Task: estimate the HSE result for neutral interstitial B (B_i) in Hf6PtIn2 (space group P-62m) (27-atom cell, from the pure elements) (remark: doubtful: it includes the strain energy of another functional's geometry).
Answer: E_f 0.33 eV